{"compound": "In3Al3As2Sb4", "space_group": "Cm", "system": "substitutional tellurium on the antimony site (TeSb) (site 4 of 4), with 12.5% tellurium", "method": "LDA", "calculated gap between filled and empty levels [eV]": 0.000}
{"compound": "Pb2SnSTe2", "space_group": "P3m1", "system": "substitutional chlorine on the tellurium site (ClTe) (next to 6 Pb), 1 in every 8 substituted", "method": "r²SCAN+rVV10", "remark": "doubtful: the cells may differ in a second way, such as a distortion that only some of them made, so their differences needn't come from the stated change", "calculated gap between filled and empty levels [eV]": 0.000}
{"compound": "ordered InP0.2As0.2Sb0.6", "space_group": "Imm2", "method": "HSE06", "calculated gap between filled and empty levels [eV]": 0.194}
{"compound": "silicon dichloride", "space_group": "Pnma", "system": "substitutional arsenic on the silicon site (AsSi), 1 in every 8 substituted", "method": "HSE06+D3(BJ)", "calculated gap between filled and empty levels [eV]": 0.000}
{"compound": "Y4Sb3Bi", "space_group": "Pm-3m", "method": "B3LYP", "calculated gap between filled and empty levels [eV]": 0.000}
{"compound": "PtSi4P4", "space_group": "P1", "system": "As substituting for P (site 3 of 4), 12.5% As", "method": "SOGGA11", "calculated gap between filled and empty levels [eV]": 0.000}
{"compound": "ordered Si0.5Ge0.5", "space_group": "P6_3mc", "system": "neutral germanium monovacancy (VGe) (site 1 of 3), 36-atom supercell", "method": "HSE06", "remark": "doubtful: the moment doesn't fit the electron count, so bands are partly filled on this k-mesh", "calculated gap between filled and empty levels [eV]": 0.000, "net spin moment of the cell [μB]": 2.5, "largest spin moment on one atom [μB]": 0.184}
{"compound": "RbKTeF6", "space_group": "P3", "system": "neutral interstitial copper atom (Cu_{i}), 27-atom supercell", "method": "DD-r²SCANH", "calculated gap between filled and empty levels [eV]": 6.145, "net spin moment of the cell [μB]": 1, "largest spin moment on one atom [μB]": 0.745}
{"compound": "InGa5Al2Sb8", "space_group": "P1", "system": "neutral Sb vacancy (site 2 of 8), 32-atom cell", "method": "HSE06", "calculated gap between filled and empty levels [eV]": 0.000}
{"compound": "RuAl2", "space_group": "I4/mmm", "system": "substitutional palladium on the aluminum site (PdAl), with 25% palladium", "method": "HSE06", "calculated gap between filled and empty levels [eV]": 0.000}
{"compound": "AgCrTiS4", "space_group": "I2_12_12_1", "system": "neutral silver-on-chromium antisite defect (AgCr), 28-atom supercell", "method": "N12", "remark": "doubtful: the moment doesn't fit the electron count, so bands are partly filled on this k-mesh", "calculated gap between filled and empty levels [eV]": 0.000}
{"compound": "Ba5Pd2Sn", "space_group": "Fmmm", "system": "substitutional copper on the palladium site (CuPd), 1 in every 8 substituted", "method": "r2SCAN", "calculated gap between filled and empty levels [eV]": 0.000}